Computed values

Calculations on an Ag interstitial defect in monoclinic BiSbTe3 in P2/m, #10 (ordered phase of the alloy) with r2SCAN+rVV10 yield a shortest Ag–Te bond length, q = +1 of 2.94 angstrom.